With r²SCAN+U, we obtain for triclinic F2 Fe1 O8 P2 V1 (space group P-1, #2) a maximum integrated spin magnetization within an atomic sphere of 4.06 μ_B.